crystal; space group; case; theory; remark; surface energy per unit area [J m⁻²]
Pb3SSeTe(100); C2/m, monoclinic; 13.0-Å-thick slab; r²SCAN+rVV10; -; 0.43
FeCo3Ni4(11-20); R3m, rhombohedral; 4.9-Å-thick slab; DFT (PBEsol); -; 2.76
InTiF5(010); Imm2, orthorhombic; 4.5-Å-thick slab; HSE12; doubtful: it includes the strain energy of another functional's geometry; 0.13
CoPd2(100); C2/m, monoclinic; 9.7-Å-thick slab; HSE06 hybrid DFT; doubtful: it includes the strain energy of another functional's geometry; 1.57
PtGe2(111); Fm-3m, cubic; 10.4-Å-thick slab; MACE-MPA-0 (machine-learned potential); -; 0.71
Fr5Br2I3; C2/m; (110) surface, 5.1 Å film; PET-MAD-S 1.6+D3(BJ) (machine-learned potential); -; 0.19
Ag2AuVS4(100); I-42m, tetragonal; 13.8-Å-thick slab; MACE-MPA-0 (machine-learned potential); -; 0.12
LaLuO3(11-20); P6_3/mmc, hexagonal; 7.6-Å-thick slab; HSE06 hybrid DFT; -; 1.08
CoNi3(10-10); R-3m, rhombohedral; 4.9-Å-thick slab; HSE06 hybrid DFT; doubtful: it includes the strain energy of another functional's geometry; 1.66
BaIr2As2(100); I4/mmm, tetragonal; 6.1-Å-thick slab; MS-PBEl; doubtful: it includes the strain energy of another functional's geometry; 1.02
Nb6PtGa(100); I4/mmm, tetragonal; 4.8-Å-thick slab; DFT (PBEsol); -; 2.18
Rb3LuF6(010); C2/m, monoclinic; 9.9-Å-thick slab; r2SCAN meta-GGA; -; 0.32
MgPdAu6(100); I4/mmm, tetragonal; 8.0-Å-thick slab; PET-OMAD-S (machine-learned potential); -; 1.33
α-TeO2; P41212; (101) surface, 8.1 Å film; HISS; doubtful: it includes the strain energy of another functional's geometry; 0.33
Ag4Al3(110); C2/m, monoclinic; 8.3-Å-thick slab; HSE06 hybrid DFT; doubtful: it includes the strain energy of another functional's geometry; 0.95
Au3In5Sb(010); Imm2, orthorhombic; 13.9-Å-thick slab; GAM; doubtful: it includes the strain energy of another functional's geometry; 0.23
Ti2RuNi2Al5; P4/mmm; (101) surface, 8.6 Å film; HISS; doubtful: it includes the strain energy of another functional's geometry; 2.53
RuIr(001); Pmma, orthorhombic; 18.8-Å-thick slab; HISS; doubtful: it includes the strain energy of another functional's geometry; 3.20
Pd2NiAu(110); P4/mmm, tetragonal; 5.9-Å-thick slab; EAM (force field); -; 1.45
AuZn5(010); P2_1/m, monoclinic; 16.0-Å-thick slab; DFT (PBEsol); -; 1.08
SrSn4(110); Cmcm, orthorhombic; 9.1-Å-thick slab; r2SCAN meta-GGA; -; 0.46
ZrMnPt2; I-4m2; (100) surface, 7.8 Å film; HSE06 hybrid DFT; doubtful: it includes the strain energy of another functional's geometry; 2.16
Zr2Nb; P4/nmm; (100) surface, 8.3 Å film; HSE06 hybrid DFT; doubtful: it includes the strain energy of another functional's geometry; 1.80
CaPtAl(100); Pnma, orthorhombic; 7.1-Å-thick slab; DFT (PBEsol); -; 1.34
Sc3Zr(11-20); P-6m2, hexagonal; 6.5-Å-thick slab; HISS; doubtful: it includes the strain energy of another functional's geometry; 1.40
Sc3Te2S2(110); C2/m, monoclinic; 10.7-Å-thick slab; r2SCAN meta-GGA; -; 0.65
LaRhGa; P4/nmm; (100) surface, 4.3 Å film; r2SCAN meta-GGA; -; 1.06
CaTiIr2Ge(100); I-4m2, tetragonal; 4.0-Å-thick slab; r²SCAN+D3(BJ)+SOC; -; 1.79
RbAgI2(100); I-4m2, tetragonal; 6.7-Å-thick slab; SevenNet-0 (machine-learned potential); doubtful: the cell's symmetry or starting geometry may have kept it from a lower structure; 0.18
TiTa2NbMo4(11-20); R-3m, rhombohedral; 9.0-Å-thick slab; HSE06 hybrid DFT; doubtful: it includes the strain energy of another functional's geometry; 2.71
CaIrGa4(001); Pmma, orthorhombic; 13.8-Å-thick slab; r2SCAN meta-GGA; -; 1.07
RuCo4Si5(101); P4/mmm, tetragonal; 11.1-Å-thick slab; HSE06 hybrid DFT; doubtful: it includes the strain energy of another functional's geometry; 0.80